Computed values

According to HSE03, MnTaSe2Te2 (#187) (remark: not the ground state) has a calculated band gap of 0.0 eV. According to PBEsol, dicesium oxide (#166) (+3% [1-100] uniaxial strain, lateral dimensions fixed) has a calculated band gap of 0.5 eV. Experimentally, unstrained Cs2O (R-3m) has a band gap of 2.0 eV (approximate). At the PBEsol level, LiNbO3-type InFeO3 ((11-20) biaxial strain, ε∥ = +2%, ε⊥ = 0) (remark: not the ground state) shows a calculated band gap of 0.0 eV. At the PBE level, PbMgFeH6 (F-43m) (at 12 GPa) shows a calculated band gap of 0.3 eV.